Formula	System	Functional	Remark	Quadrupole coupling C_Q of ¹⁷O [MHz]	Field-gradient asymmetry η
amorphous-phase InGaZnO4	O atom (bonded to 3 In and 1 Ga; 3.62 Å from the defect) at an O vacancy holding one H (charge +1; as H on metal; the missing O was bonded to 1 In, 1 Ga and 2 Zn; nearest metals Ga at 2.0 Å, Zn at 2.2 Å, Zn at 2.4 Å, In at 3.0 Å and Ga at 3.1 Å)	r2SCAN	such values missed their lab check; a learned potential made the glass	-2.42	0.81